PBE+D3 run on Cd2Re2O7 (Fd-3m) finished: spin moment of Re = 0.00 μB